Relaxed structures from a DFT study of Ni substituting for Cu at the (112)[1-10] symmetric tilt grain boundary in θ-CuAl2

They can include metastable forms and reference structures, such as a clean host or a free molecule. Learned potentials proposed many of the starting structures, and made any amorphous part.

A periodic cell (Al92Cu45Ni), relaxed in r2SCAN with the first 26 atoms held:
138
Lattice="8.4873 4.8752 0 0 9.7504 0 0 0 24.1337" pbc="T T T"
Cu 2.206 10.492 0.028
Al 5.259 6.214 0.235
Cu 5.397 8.657 0.212
Al 5.373 11.349 0.301
Al 1.018 3.475 0.866
Al 1.043 8.431 1.056
Cu 7.33 7.245 1.544
Cu 3.241 7.186 1.645
Cu 7.439 12.091 1.563
Cu 3.236 2.311 1.651
Al 3.938 4.649 1.85
Al 6.684 4.675 1.794
Al 3.839 9.618 1.832
Al 6.823 9.653 1.849
Cu 1.075 7.252 22.241
Cu 5.279 7.357 22.188
Al 4.603 9.841 22.171
Cu 5.276 12.266 22.185
Cu 1.073 2.346 22.286
Al 7.438 8.477 22.813
Al 7.352 13.242 23.09
Al 3.236 3.047 23.456
Al 3.141 7.976 23.458
Al 8.261 5.855 23.911
Al 8.46 10.733 23.936
Cu 2.489 5.522 24.067
Al 1.089 1.11 2.41
Al 1.132 5.883 2.397
Al 5.324 7.295 3.091
Al 5.346 12.128 3.077
Cu 7.454 6.041 3.744
Al 2.427 3.535 3.833
Cu 3.234 6.003 3.82
Al 2.444 8.407 3.833
Al 8.255 8.429 3.786
Cu 3.225 10.895 3.838
Cu 7.492 10.93 3.799
Al 8.258 13.329 3.77
Al 5.353 4.731 4.464
Al 5.355 9.613 4.472
Al 1.1 1.228 5.223
Al 1.12 6.099 5.229
Cu 7.48 4.846 5.846
Al 4.002 2.38 5.914
Cu 3.231 4.809 5.917
Al 3.998 7.251 5.904
Al 6.72 7.283 5.865
Cu 3.236 9.697 5.911
Cu 7.478 9.721 5.87
Al 6.711 12.164 5.876
Al 1.111 3.571 6.544
Al 1.111 8.444 6.53
Al 5.362 4.899 7.289
Al 5.364 9.79 7.315
Al 8.283 6.135 7.926
Cu 7.495 8.529 7.948
Al 8.28 11.024 7.941
Cu 3.236 3.626 8.019
Al 2.457 6.07 8.005
Cu 3.237 8.487 7.991
Al 2.466 10.952 8.005
Cu 7.489 13.406 7.951
Al 5.363 7.239 8.592
Al 5.368 12.132 8.647
Al 1.113 8.698 9.322
Al 1.102 3.725 9.358
Al 6.722 4.994 9.854
Al 6.8 9.878 9.887
Al 4.018 9.682 10.017
Cu 3.229 2.361 10.124
Al 3.912 4.81 10.123
Cu 3.196 7.275 10.119
Cu 7.437 7.367 10.139
Cu 7.423 12.302 10.215
Al 1.054 6.162 10.815
Al 1.153 1.407 11.051
Al 5.364 6.784 11.367
Al 5.257 11.561 11.414
Al 0.211 8.797 11.845
Al 8.439 8.754 11.875
Ni 6.006 9.187 12.006
Cu 6.251 4.151 12.083
Cu 3.128 6 12.292
Al 3.268 8.44 12.297
Al 3.129 3.288 12.367
Al 7.433 11.14 12.931
Al 7.427 6.198 13.116
Cu 1.042 2.534 13.614
Cu 1.138 7.385 13.588
Cu 5.241 7.441 13.71
Cu 5.241 12.351 13.732
Al 1.622 4.976 13.857
Al 4.638 5.026 13.918
Al 1.832 9.956 13.856
Al 4.606 9.99 13.884
Al 7.317 8.749 14.428
Al 7.391 13.514 14.467
Al 3.133 2.507 15.138
Al 3.157 7.338 15.133
Al 0.236 1.3 15.818
Cu 0.983 3.709 15.838
Al 0.231 6.2 15.829
Cu 1.031 8.587 15.795
Cu 5.257 3.746 15.912
Al 6.047 6.235 15.9
Cu 5.243 8.632 15.885
Al 6.05 11.107 15.903
Al 3.125 5.025 16.524
Al 3.132 9.9 16.516
Al 7.364 8.538 17.274
Al 7.389 13.408 17.281
Al 1.773 2.469 17.92
Cu 1.007 4.911 17.919
Al 1.769 7.347 17.917
Cu 1.009 9.783 17.903
Cu 5.252 4.943 17.975
Al 4.482 7.384 17.968
Cu 5.251 9.825 17.977
Al 4.476 12.258 17.973
Al 7.383 6.192 18.584
Al 7.381 11.062 18.592
Al 3.131 4.853 19.364
Al 3.124 9.728 19.351
Cu 1.003 1.233 20.007
Al 0.203 3.612 19.986
Cu 1.002 6.111 20.007
Al 0.217 8.497 19.992
Al 6.039 3.681 20.052
Cu 5.26 6.151 20.053
Al 6.027 8.566 20.064
Cu 5.257 11.012 20.07
Al 3.124 2.502 20.687
Al 3.129 7.39 20.681
Al 7.386 5.94 21.376
Al 7.396 10.927 21.399
Al 1.727 4.748 21.907
Al 1.756 9.656 21.919
Al 4.545 4.928 22.079

A periodic cell (Al92Cu45Ni), relaxed in r2SCAN with the first 26 atoms held:
138
Lattice="8.4873 4.8752 0 0 9.7504 0 0 0 24.1337" pbc="T T T"
Cu 2.206 10.492 0.028
Al 5.259 6.214 0.235
Cu 5.397 8.657 0.212
Al 5.373 11.349 0.301
Al 1.018 3.475 0.866
Al 1.043 8.431 1.056
Cu 7.33 7.245 1.544
Cu 3.241 7.186 1.645
Cu 7.439 12.091 1.563
Cu 3.236 2.311 1.651
Al 3.938 4.649 1.85
Al 6.684 4.675 1.794
Al 3.839 9.618 1.832
Al 6.823 9.653 1.849
Cu 1.075 7.252 22.241
Cu 5.279 7.357 22.188
Al 4.603 9.841 22.171
Cu 5.276 12.266 22.185
Cu 1.073 2.346 22.286
Al 7.438 8.477 22.813
Al 7.352 13.242 23.09
Al 3.236 3.047 23.456
Al 3.141 7.976 23.458
Al 8.261 5.855 23.911
Al 8.46 10.733 23.936
Cu 2.489 5.522 24.067
Al 1.088 1.111 2.411
Al 1.13 5.884 2.397
Al 5.323 7.296 3.091
Al 5.345 12.128 3.078
Cu 7.452 6.041 3.744
Al 2.424 3.537 3.833
Cu 3.231 6.005 3.819
Al 2.441 8.409 3.83
Al 8.251 8.428 3.789
Cu 3.223 10.897 3.837
Cu 7.488 10.929 3.799
Al 8.254 13.329 3.771
Al 5.351 4.734 4.464
Al 5.35 9.613 4.473
Al 1.095 1.232 5.225
Al 1.115 6.097 5.229
Cu 7.477 4.847 5.849
Al 3.992 2.385 5.914
Cu 3.227 4.814 5.916
Al 3.992 7.257 5.903
Al 6.714 7.28 5.87
Cu 3.227 9.702 5.911
Cu 7.47 9.718 5.87
Al 6.704 12.163 5.872
Al 1.103 3.573 6.549
Al 1.103 8.446 6.525
Al 5.357 4.914 7.285
Al 5.353 9.79 7.312
Al 8.284 11.024 7.93
Cu 3.227 3.642 8.021
Al 2.452 6.082 7.996
Al 8.26 6.13 7.951
Cu 3.227 8.492 7.991
Cu 7.485 8.523 7.955
Al 2.442 10.964 7.999
Cu 7.477 13.398 7.952
Al 5.352 7.245 8.62
Al 5.355 12.14 8.632
Al 1.102 8.666 9.313
Al 1.08 3.757 9.362
Al 6.682 4.957 9.85
Al 6.769 9.897 9.845
Al 3.95 9.718 10.017
Cu 3.21 2.376 10.121
Cu 3.204 7.291 10.115
Al 3.786 4.827 10.172
Cu 7.392 7.368 10.174
Cu 7.446 12.276 10.229
Al 1.138 1.415 11.023
Al 1.115 6.164 10.962
Al 5.32 6.624 11.406
Al 5.248 11.612 11.39
Al 0.238 8.809 11.832
Al 8.45 8.759 11.88
Cu 5.928 9.113 11.957
Cu 6.309 4.124 12.11
Ni 3.156 6.008 12.344
Al 3.217 8.389 12.299
Al 3.108 3.328 12.364
Al 7.438 11.147 12.947
Al 7.444 6.207 13.106
Cu 1.043 2.547 13.625
Cu 1.138 7.394 13.589
Cu 5.247 7.447 13.705
Cu 5.246 12.322 13.723
Al 1.648 5.001 13.851
Al 4.644 5.017 13.886
Al 1.805 9.962 13.851
Al 4.541 9.981 13.908
Al 7.348 8.742 14.464
Al 7.397 13.526 14.474
Al 3.138 2.505 15.136
Al 3.159 7.313 15.1
Al 0.235 1.306 15.824
Cu 1.006 3.718 15.844
Al 0.244 6.198 15.837
Cu 1.038 8.584 15.797
Cu 5.26 3.742 15.899
Al 6.043 6.221 15.893
Cu 5.247 8.62 15.878
Al 6.061 11.094 15.887
Al 3.136 5.026 16.536
Al 3.134 9.891 16.515
Al 7.372 8.534 17.282
Al 7.392 13.403 17.28
Al 1.781 2.469 17.925
Cu 1.014 4.909 17.929
Al 1.774 7.346 17.92
Cu 1.014 9.784 17.901
Cu 5.259 4.934 17.975
Al 4.487 7.375 17.965
Cu 5.256 9.819 17.969
Al 4.488 12.252 17.966
Al 7.385 6.188 18.583
Al 7.385 11.06 18.592
Al 3.129 9.726 19.349
Al 3.137 4.852 19.368
Cu 1.007 1.23 20.008
Al 0.205 3.609 19.989
Cu 1.005 6.111 20.011
Al 0.22 8.497 19.991
Al 6.042 3.678 20.052
Cu 5.263 6.148 20.053
Al 6.029 8.563 20.062
Cu 5.259 11.008 20.067
Al 3.127 2.499 20.688
Al 3.132 7.389 20.682
Al 7.388 5.942 21.374
Al 7.396 10.928 21.398
Al 1.726 4.747 21.909
Al 1.755 9.656 21.921
Al 4.547 4.926 22.079

A slab (Al92Cu45Ni), relaxed in r2SCAN with the first 26 atoms held:
138
Lattice="8.4873 4.8752 0 0 9.7504 0 0 0 36.73" pbc="T T F"
Al 4.653 9.861 16.33
Cu 5.326 12.283 16.344
Cu 1.134 2.365 16.442
Cu 1.128 7.278 16.404
Cu 5.34 7.372 16.353
Al 7.498 8.501 16.944
Al 7.402 13.268 17.236
Al 3.289 3.054 17.622
Al 3.202 7.982 17.62
Al 0.022 5.878 18.091
Al 8.321 5.877 18.073
Cu 2.542 5.522 18.235
Cu 2.274 10.495 18.33
Al 5.314 6.227 18.544
Cu 5.461 8.673 18.502
Al 5.428 11.358 18.605
Al 1.071 3.484 19.176
Al 1.094 8.432 19.334
Cu 7.394 7.242 19.864
Cu 7.496 12.094 19.878
Cu 3.29 2.313 19.969
Cu 3.291 7.186 19.957
Al 6.75 4.679 20.083
Al 3.899 9.619 20.14
Al 6.899 9.654 20.135
Al 3.986 4.658 20.159
Al 3.197 8.302 6.579
Al 3.141 3.412 7.019
Cu 3.185 6.019 7.193
Al 7.603 6.238 7.512
Al 7.324 11.094 7.557
Al 1.113 4.919 7.662
Al 5.265 4.952 7.653
Cu 1.133 7.424 7.799
Cu 5.267 7.42 7.806
Al 1.77 10.024 7.918
Cu 5.26 12.287 7.94
Ni 1.112 2.548 8.019
Al 4.675 9.933 7.967
Al 7.411 8.612 8.602
Al 7.486 13.524 8.587
Al 3.202 7.381 9.358
Al 3.157 2.393 9.473
Al 0.325 1.364 10.04
Cu 1.085 3.814 10.044
Cu 5.295 3.789 10.022
Al 0.326 6.236 10.034
Al 6.062 6.218 10.035
Cu 1.076 8.624 9.99
Cu 5.338 8.614 10.036
Al 6.074 11.107 10.086
Al 3.201 5.053 10.704
Al 3.204 9.827 10.706
Al 7.441 13.46 11.419
Al 7.434 8.583 11.452
Al 1.829 2.517 12.116
Cu 1.07 4.955 12.119
Cu 5.32 4.956 12.133
Al 1.842 7.398 12.085
Al 4.546 7.397 12.108
Cu 1.065 9.828 12.091
Cu 5.319 9.839 12.146
Al 4.549 12.282 12.118
Al 7.443 6.222 12.743
Al 7.434 11.11 12.757
Al 3.198 4.89 13.533
Al 3.188 9.727 13.513
Cu 1.065 1.264 14.182
Al 0.254 3.644 14.161
Al 6.099 3.702 14.21
Cu 1.058 6.152 14.179
Cu 5.326 6.171 14.214
Al 0.272 8.533 14.156
Al 6.084 8.587 14.225
Cu 5.311 11.036 14.231
Al 3.186 2.525 14.849
Al 3.194 7.409 14.862
Al 7.441 5.95 15.543
Al 7.449 10.952 15.561
Al 1.782 4.776 16.072
Al 1.816 9.68 16.085
Al 4.6 4.947 16.243
Al 1.144 1.103 20.708
Al 1.185 5.896 20.693
Al 5.376 7.289 21.394
Al 5.403 12.125 21.386
Cu 7.509 6.038 22.042
Al 2.465 3.542 22.136
Cu 3.275 6.015 22.137
Al 2.488 8.416 22.136
Al 8.302 8.424 22.088
Cu 7.551 10.93 22.091
Al 8.313 13.327 22.069
Cu 3.271 10.902 22.158
Al 5.394 4.734 22.74
Al 5.397 9.606 22.74
Al 1.135 1.23 23.541
Al 1.154 6.109 23.552
Cu 7.524 4.835 24.133
Cu 3.244 4.811 24.217
Al 6.74 7.263 24.15
Cu 3.244 9.69 24.222
Cu 7.526 9.706 24.15
Al 6.742 12.141 24.15
Al 4.002 2.394 24.256
Al 4.001 7.267 24.251
Al 1.146 3.57 24.908
Al 1.147 8.45 24.907
Al 5.359 4.919 25.487
Al 5.36 9.794 25.487
Al 8.349 6.106 26.234
Cu 7.502 8.461 26.219
Al 8.346 10.981 26.244
Cu 7.504 13.34 26.21
Cu 3.229 3.638 26.36
Al 2.528 6.095 26.351
Cu 3.234 8.514 26.361
Al 2.532 10.968 26.356
Al 5.309 7.292 26.991
Al 5.309 12.173 26.991
Al 1.041 3.645 27.783
Al 6.48 5.003 27.848
Al 1.041 8.518 27.777
Al 6.468 9.878 27.85
Cu 7.357 7.357 28.541
Cu 7.357 12.229 28.537
Cu 3.26 2.389 28.595
Al 3.437 4.829 28.609
Cu 3.259 7.264 28.592
Al 3.431 9.702 28.619
Al 1.005 1.218 28.952
Al 1.009 6.096 28.956
Cu 5.365 3.726 29.607
Cu 5.363 8.602 29.613
Al 5.342 6.23 29.931
Al 5.338 11.107 29.939
Al 7.642 4.583 30.191
Al 7.636 9.476 30.193

A slab (Al92Cu45Ni), relaxed in r2SCAN with the first 26 atoms held:
138
Lattice="8.4873 4.8752 0 0 9.7504 0 0 0 36.73" pbc="T T F"
Al 4.653 9.861 16.33
Cu 5.326 12.283 16.344
Cu 1.134 2.365 16.442
Cu 1.128 7.278 16.404
Cu 5.34 7.372 16.353
Al 7.498 8.501 16.944
Al 7.402 13.268 17.236
Al 3.289 3.054 17.622
Al 3.202 7.982 17.62
Al 0.022 5.878 18.091
Al 8.321 5.877 18.073
Cu 2.542 5.522 18.235
Cu 2.274 10.495 18.33
Al 5.314 6.227 18.544
Cu 5.461 8.673 18.502
Al 5.428 11.358 18.605
Al 1.071 3.484 19.176
Al 1.094 8.432 19.334
Cu 7.394 7.242 19.864
Cu 7.496 12.094 19.878
Cu 3.29 2.313 19.969
Cu 3.291 7.186 19.957
Al 6.75 4.679 20.083
Al 3.899 9.619 20.14
Al 6.899 9.654 20.135
Al 3.986 4.658 20.159
Al 3.204 8.314 6.542
Al 3.198 3.479 6.976
Cu 3.197 6.042 7.178
Al 7.554 6.23 7.544
Al 7.322 11.102 7.539
Al 1.127 4.962 7.66
Al 5.256 4.968 7.693
Cu 1.132 7.435 7.793
Cu 5.268 7.442 7.807
Cu 1.135 2.538 7.921
Cu 5.262 12.293 7.932
Al 1.75 9.945 7.956
Al 4.64 9.949 7.977
Al 7.389 8.648 8.604
Al 7.49 13.518 8.595
Al 3.202 7.392 9.349
Al 3.202 2.4 9.471
Cu 1.092 3.789 10.005
Cu 5.311 3.795 10.026
Al 0.332 6.221 10.023
Al 6.063 6.237 10.047
Cu 1.067 8.615 10.01
Cu 5.324 8.625 10.041
Al 0.314 1.347 10.063
Al 6.083 11.108 10.081
Al 3.2 5.056 10.682
Al 3.193 9.832 10.71
Al 7.44 8.579 11.436
Al 7.438 13.452 11.435
Al 1.837 2.514 12.096
Cu 1.074 4.947 12.102
Cu 5.317 4.962 12.132
Al 1.841 7.389 12.088
Al 4.541 7.404 12.114
Cu 1.064 9.821 12.106
Cu 5.321 9.841 12.147
Al 4.558 12.284 12.121
Al 7.439 6.227 12.746
Al 7.44 11.099 12.753
Al 3.195 4.883 13.523
Al 3.191 9.727 13.518
Cu 1.066 1.269 14.182
Al 0.256 3.646 14.151
Al 6.098 3.706 14.211
Cu 1.058 6.145 14.175
Cu 5.324 6.172 14.214
Al 0.272 8.527 14.165
Al 6.086 8.587 14.227
Cu 5.315 11.037 14.229
Al 3.188 2.527 14.85
Al 3.192 7.406 14.861
Al 7.442 5.954 15.542
Al 7.451 10.952 15.559
Al 1.782 4.774 16.069
Al 1.818 9.681 16.084
Al 4.602 4.947 16.244
Al 1.146 1.103 20.707
Al 1.188 5.895 20.692
Al 5.378 7.291 21.395
Al 5.402 12.13 21.385
Cu 7.512 6.037 22.04
Al 2.469 3.541 22.141
Cu 3.28 6.014 22.14
Al 2.49 8.414 22.14
Al 8.306 8.425 22.078
Cu 7.552 10.938 22.086
Al 8.313 13.332 22.069
Cu 3.272 10.901 22.159
Al 5.394 9.611 22.744
Al 5.395 4.736 22.752
Al 1.139 1.228 23.541
Al 1.16 6.115 23.543
Cu 7.525 4.849 24.138
Al 6.734 7.267 24.127
Cu 7.526 9.716 24.132
Al 6.731 12.149 24.14
Cu 3.25 4.815 24.224
Cu 3.245 9.688 24.227
Al 3.996 2.391 24.267
Al 4.004 7.267 24.267
Al 1.155 3.576 24.884
Al 1.154 8.454 24.908
Al 5.359 4.92 25.518
Al 5.36 9.797 25.496
Al 8.351 6.142 26.237
Cu 7.506 8.479 26.169
Al 8.362 10.999 26.21
Cu 7.504 13.339 26.188
Cu 3.218 3.638 26.368
Al 2.542 6.096 26.366
Cu 3.245 8.518 26.377
Al 2.535 10.961 26.365
Al 5.329 7.295 27.028
Al 5.304 12.165 27.007
Al 1.01 3.632 27.758
Al 1.034 8.514 27.779
Al 6.579 5.017 27.868
Al 6.548 9.855 27.855
Ni 7.363 7.342 28.406
Cu 7.357 12.249 28.499
Cu 3.238 2.391 28.593
Al 3.418 4.829 28.633
Cu 3.242 7.264 28.602
Al 3.365 9.711 28.673
Al 0.91 1.236 28.968
Al 0.96 6.078 28.965
Cu 5.367 3.724 29.584
Cu 5.349 8.61 29.563
Al 5.415 6.247 29.871
Al 5.377 11.094 29.887
Al 7.745 9.123 30.103
Al 7.643 4.496 30.25

A slab (Al92Cu45Ni), relaxed in r2SCAN with the first 26 atoms held:
138
Lattice="8.4873 4.8752 0 0 9.7504 0 0 0 36.73" pbc="T T F"
Al 4.653 9.861 16.33
Cu 5.326 12.283 16.344
Cu 1.134 2.365 16.442
Cu 1.128 7.278 16.404
Cu 5.34 7.372 16.353
Al 7.498 8.501 16.944
Al 7.402 13.268 17.236
Al 3.289 3.054 17.622
Al 3.202 7.982 17.62
Al 0.022 5.878 18.091
Al 8.321 5.877 18.073
Cu 2.542 5.522 18.235
Cu 2.274 10.495 18.33
Al 5.314 6.227 18.544
Cu 5.461 8.673 18.502
Al 5.428 11.358 18.605
Al 1.071 3.484 19.176
Al 1.094 8.432 19.334
Cu 7.394 7.242 19.864
Cu 7.496 12.094 19.878
Cu 3.29 2.313 19.969
Cu 3.291 7.186 19.957
Al 6.75 4.679 20.083
Al 3.899 9.619 20.14
Al 6.899 9.654 20.135
Al 3.986 4.658 20.159
Al 3.206 8.314 6.542
Al 3.2 3.48 6.977
Cu 3.199 6.042 7.178
Al 7.556 6.23 7.544
Al 7.324 11.102 7.539
Al 1.128 4.962 7.66
Al 5.259 4.968 7.693
Cu 1.133 7.435 7.793
Cu 5.27 7.442 7.807
Cu 1.137 2.538 7.921
Cu 5.264 12.293 7.933
Al 1.752 9.945 7.957
Al 4.641 9.948 7.978
Al 7.391 8.648 8.604
Al 7.492 13.518 8.595
Al 3.204 7.392 9.349
Al 3.204 2.399 9.471
Cu 1.093 3.789 10.006
Cu 5.312 3.795 10.026
Al 0.334 6.221 10.023
Al 6.064 6.237 10.047
Cu 1.069 8.615 10.01
Cu 5.326 8.625 10.042
Al 0.316 1.347 10.063
Al 6.085 11.108 10.082
Al 3.201 5.056 10.682
Al 3.195 9.832 10.711
Al 7.441 8.579 11.437
Al 7.439 13.453 11.435
Al 1.838 2.514 12.097
Cu 1.075 4.947 12.103
Cu 5.317 4.961 12.132
Al 1.842 7.389 12.089
Al 4.541 7.404 12.114
Cu 1.065 9.821 12.105
Cu 5.322 9.841 12.147
Al 4.558 12.284 12.121
Al 7.44 6.227 12.747
Al 7.44 11.1 12.753
Al 3.196 4.884 13.523
Al 3.191 9.727 13.519
Cu 1.067 1.269 14.182
Al 0.256 3.646 14.151
Al 6.099 3.706 14.211
Cu 1.059 6.145 14.175
Cu 5.324 6.172 14.213
Al 0.272 8.527 14.164
Al 6.086 8.587 14.227
Cu 5.315 11.037 14.23
Al 3.188 2.526 14.851
Al 3.193 7.406 14.862
Al 7.442 5.953 15.543
Al 7.452 10.952 15.559
Al 1.782 4.774 16.07
Al 1.817 9.681 16.085
Al 4.601 4.947 16.243
Al 1.143 1.103 20.708
Al 1.186 5.895 20.692
Al 5.377 7.293 21.394
Al 5.403 12.124 21.386
Cu 7.508 6.039 22.042
Al 2.464 3.542 22.134
Cu 3.277 6.022 22.137
Al 2.488 8.421 22.139
Al 8.301 8.424 22.088
Cu 7.551 10.929 22.09
Al 8.312 13.327 22.068
Cu 3.272 10.902 22.16
Al 5.398 4.736 22.734
Al 5.398 9.607 22.749
Al 1.135 1.228 23.54
Al 1.154 6.117 23.548
Cu 7.526 4.834 24.135
Cu 3.246 4.819 24.207
Al 4.009 7.277 24.249
Al 6.748 7.263 24.155
Cu 3.244 9.703 24.232
Cu 7.528 9.708 24.151
Al 6.744 12.142 24.151
Al 4.006 2.4 24.252
Al 1.149 3.573 24.894
Al 1.146 8.456 24.917
Al 5.361 4.926 25.474
Al 5.366 9.809 25.499
Al 8.352 6.099 26.238
Cu 7.523 8.459 26.221
Al 8.357 10.987 26.232
Cu 7.491 13.336 26.217
Cu 3.235 3.668 26.337
Al 2.539 6.103 26.355
Cu 3.231 8.512 26.352
Al 2.535 11 26.377
Al 5.316 7.318 26.996
Al 5.269 12.175 27.047
Al 1.078 3.628 27.774
Al 6.452 5.018 27.827
Al 1.037 8.535 27.788
Al 6.507 9.881 27.851
Ni 3.253 2.368 28.49
Cu 7.374 7.354 28.55
Cu 7.36 12.241 28.545
Al 3.418 4.779 28.638
Cu 3.263 7.261 28.586
Al 3.441 9.72 28.584
Al 1.003 6.093 28.938
Al 1.082 1.265 28.964
Cu 5.389 3.756 29.612
Cu 5.367 8.619 29.599
Al 5.331 6.248 29.914
Al 5.245 11.145 29.864
Al 7.67 4.643 30.137
Al 7.59 9.548 30.228

A slab (Al92Cu45Ni), relaxed in r2SCAN with the first 26 atoms held:
138
Lattice="8.4873 4.8752 0 0 9.7504 0 0 0 36.73" pbc="T T F"
Al 4.653 9.861 16.33
Cu 5.326 12.283 16.344
Cu 1.134 2.365 16.442
Cu 1.128 7.278 16.404
Cu 5.34 7.372 16.353
Al 7.498 8.501 16.944
Al 7.402 13.268 17.236
Al 3.289 3.054 17.622
Al 3.202 7.982 17.62
Al 0.022 5.878 18.091
Al 8.321 5.877 18.073
Cu 2.542 5.522 18.235
Cu 2.274 10.495 18.33
Al 5.314 6.227 18.544
Cu 5.461 8.673 18.502
Al 5.428 11.358 18.605
Al 1.071 3.484 19.176
Al 1.094 8.432 19.334
Cu 7.394 7.242 19.864
Cu 7.496 12.094 19.878
Cu 3.29 2.313 19.969
Cu 3.291 7.186 19.957
Al 6.75 4.679 20.083
Al 3.899 9.619 20.14
Al 6.899 9.654 20.135
Al 3.986 4.658 20.159
Al 3.205 8.314 6.543
Al 3.199 3.48 6.977
Cu 3.198 6.042 7.179
Al 7.555 6.23 7.543
Al 7.323 11.102 7.54
Al 1.127 4.962 7.661
Al 5.258 4.968 7.693
Cu 1.132 7.435 7.793
Cu 5.269 7.442 7.807
Cu 1.136 2.538 7.921
Cu 5.263 12.293 7.933
Al 1.75 9.945 7.957
Al 4.64 9.948 7.977
Al 7.39 8.648 8.604
Al 7.491 13.518 8.595
Al 3.203 7.392 9.35
Al 3.203 2.399 9.471
Cu 1.093 3.789 10.005
Cu 5.312 3.795 10.026
Al 0.333 6.221 10.023
Al 6.064 6.237 10.046
Cu 1.068 8.615 10.011
Cu 5.325 8.625 10.041
Al 0.315 1.347 10.063
Al 6.084 11.108 10.082
Al 3.2 5.056 10.682
Al 3.194 9.832 10.711
Al 7.44 8.579 11.436
Al 7.438 13.452 11.435
Al 1.838 2.513 12.097
Cu 1.074 4.947 12.103
Cu 5.317 4.961 12.131
Al 1.841 7.389 12.089
Al 4.541 7.404 12.114
Cu 1.065 9.821 12.106
Cu 5.321 9.841 12.147
Al 4.558 12.284 12.121
Al 7.44 6.227 12.746
Al 7.44 11.099 12.753
Al 3.196 4.883 13.523
Al 3.191 9.727 13.519
Cu 1.066 1.268 14.182
Al 0.256 3.645 14.151
Al 6.098 3.706 14.211
Cu 1.059 6.145 14.175
Cu 5.324 6.172 14.213
Al 0.271 8.527 14.165
Al 6.086 8.587 14.227
Cu 5.315 11.037 14.23
Al 3.188 2.526 14.851
Al 3.193 7.405 14.862
Al 7.442 5.954 15.542
Al 7.451 10.952 15.559
Al 1.782 4.774 16.07
Al 1.817 9.681 16.085
Al 4.601 4.947 16.243
Al 1.143 1.104 20.707
Al 1.185 5.896 20.694
Al 5.377 7.29 21.395
Al 5.403 12.126 21.385
Cu 7.508 6.04 22.042
Al 2.464 3.543 22.138
Cu 3.276 6.017 22.137
Al 2.487 8.416 22.136
Al 8.301 8.425 22.085
Cu 7.55 10.933 22.093
Al 8.311 13.331 22.071
Cu 3.271 10.904 22.157
Al 5.394 4.732 22.741
Al 5.397 9.608 22.741
Al 1.134 1.233 23.54
Al 1.156 6.113 23.549
Cu 7.519 4.848 24.138
Al 6.74 7.271 24.149
Cu 3.243 4.818 24.22
Cu 3.239 9.693 24.221
Cu 7.53 9.709 24.152
Al 6.742 12.148 24.152
Al 4 2.398 24.256
Al 4.004 7.272 24.256
Al 1.149 3.569 24.905
Al 1.141 8.454 24.902
Al 5.351 4.979 25.49
Al 5.355 9.778 25.482
Cu 7.509 8.464 26.221
Al 8.348 10.989 26.244
Cu 7.504 13.354 26.205
Al 8.345 6.106 26.258
Cu 3.229 3.642 26.36
Al 2.531 6.096 26.367
Cu 3.221 8.508 26.354
Al 2.541 10.962 26.365
Al 5.314 12.179 26.959
Al 5.295 7.368 27.125
Al 1.055 3.628 27.77
Al 6.429 4.994 27.84
Al 1.048 8.508 27.781
Al 6.467 9.897 27.838
Cu 7.402 7.293 28.532
Cu 7.348 12.26 28.517
Cu 3.284 2.381 28.588
Al 3.444 4.823 28.625
Cu 3.224 7.252 28.624
Al 3.481 9.673 28.622
Al 1.057 1.209 28.955
Al 0.965 6.069 28.961
Ni 5.421 8.628 29.487
Cu 5.37 3.719 29.635
Al 5.345 6.3 29.933
Al 5.35 11.069 29.933
Al 7.64 4.621 30.149
Al 7.605 9.337 30.163
